{"formula": "K2HfTaO6", "sg": "Fm-3m", "case": "Y substituting for K, 1 in 8", "xc": "DFT (r2SCAN)", "substitution energy [eV]": -7.81}
{"formula": "Cd5Hg3Se6Te2", "sg": "P1", "case": "Bi substituting for Te (next to 2 Cd and 2 Hg), 1 in 4", "xc": "hybrid DFT (HSE06)", "remark": "doubtful", "substitution energy [eV]": 1.93}